Simulation summary

With MACE-MPA-0 (machine-learned potential), we obtain for Sc5GaN6 [P-3m1] a lowest zone-center optical phonon frequency (negative if imaginary) of 86.05 cm^-1.
Calculations on InAl2AsSb2 [Cm] with DFT (r2SCAN) yield a ΔHf of -0.33 eV atom⁻¹.
With DFT (r2SCAN), we obtain for Rb2Fe2Ge2O7 [Cm] a maximum spin magnetic moment on a single atom of 3.680 μ_B.
Calculations on 9R-BaMnO3 with DFT-PBEsol (remark: not the ground state) yield a magnetic moment of 0.60 μ_B/atom.
Calculations on Sc2C [P-3m1] with DFT-PBEsol yield an electronic density of states near the Fermi level (within about 0.2 eV) of 0.898 states/eV per atom, a Fermi-surface average of vF of 2.167 10⁵ m/s, an elastic stiffness c11 of 188.5 GPa, an elastic stiffness c12 of 61.76 GPa, an elastic stiffness c13 of 16.77 GPa and an elastic stiffness c33 of 136.1 GPa.
With revPBE+D3(BJ), we obtain for AgTe3 [Im-3m] (remark: doubtful: it includes the strain energy of another functional's geometry) a ΔHf of 0.00 eV atom⁻¹.
Calculations on InAlPAs [P3m1] with HSEsol yield a theoretical bandgap energy of 1.35 eV.
Calculations on VCoSi [F-43m] (-2% biaxial strain in the (001) plane) with DFT (r2SCAN) yield an electron effective mass of 0.30 m₀.
With DFT-PBE, we obtain for ZrMoN2 [P-3m1] (-3% biaxial strain in the (0001) plane) a theoretical bandgap energy of 0.00 eV.
With DFT-PBEsol, we obtain for HfZr2Ti2N5 [R-3m] an electronic density of states near the Fermi level (within about 0.2 eV) of 0.354 states/eV per atom.
Calculations on marcasite-type FeSe2 [Pnnm] with SevenNet-l3i5 (machine-learned potential) (remark: without LO-TO splitting) yield a highest Γ-point phonon frequency of 313 cm^-1.
Calculations on LiInHf2O6 [R3] with WC yield a cell volume per atom of 12.1 Å³/atom.
With PET-MAD-S 1.6 (machine-learned potential), we obtain for Ti2CN [R-3m] (+1.6% uniaxial strain along [0001]) a cell volume per atom of 10.0 Å³/atom.
With DFT-PBEsol, we obtain for Al4PAs3 [R3m] a bulk modulus of 76 GPa.
Calculations on Na2S [P63/mmc] with DFT (LDA) yield a harmonic mean of the directional hole effective masses of 0.503 m₀.
With PET-MAD-S 1.6 (machine-learned potential), we obtain for Cs2ZrF4Br2 [P4/mmm] (-1% uniaxial strain along [001]) (remark: doubtful: it relaxed to a cell whose proportions differ from the given one's by over 8%) an E_strain of 0.181 meV/atom and a stress along the uniaxial loading direction (positive for tension) of -0.221 GPa.